First-principles data

crystal & case & method & remark & Arrhenius activation energy for molecular desorption (400 °C) [eV] & log10 A (s⁻¹), molecular desorption, 400 °C & log10 of the rate constant for non-dissociative desorption in s⁻¹ at 250 °C & log10 of the rate constant for non-dissociative desorption in s⁻¹ at 400 °C & log10 of the rate constant for non-dissociative desorption in s⁻¹ at 550 °C \\
\hline
amorphous SiO$_2$ with 4.1 OH/nm² & MoO2Cl2 adsorbed on a full inhibitor layer of trimethoxy(phenyl)silane (bound by SiPh(OMe)3 + H* → SiC8H11O2* + CH4O; 2.1 per nm²), less one molecule per cell,, supercell area of 1.45 nm² & transition-state theory on r²SCAN+rVV10 & not checked against measurements; one patch of a glass that a learned potential made; the reference layer relaxed to a lower form; the slab has a lower form; with estimated vibrations & 0.94 & 17.7 & 8.6 & 10.6 & 11.9 \\